r2SCAN predicts that BaAlGaPo4 [I222] has an atomic volume of 38.5 Å³ per atom.
SevenNet-0 (machine-learned potential) predicts that SrNi3Si2 [P6/mmm] has an atomic volume of 15.1 Å³ per atom.
HSE06 gives NaCaAsO4 [I-4] a computed direct band gap of 5.762 eV.
r2SCAN gives HgCd3STe3 [P3m1] (remark: doubtful: the gap is so narrow that the bands may be inverted) a harmonic mean of the directional hole effective masses of 0.117 m₀.
PBEsol predicts that SrPbCl4 [P4/mmm] has an atomic volume of 27.6 Å³ per atom.
PET-OMat-S (machine-learned potential) gives CoSnCl5F [P1] (at 1 GPa) a frequency of the lowest Γ-point optical mode (negative values denote imaginary frequencies) of 80.66 cm-1.
r2SCAN gives GaIn2AlN4 [I-4] a bulk modulus B_0 of 170 GPa.
HSE06 gives Hf3ZrC2N2 [Pmm2] a computed band gap of 0.00 eV.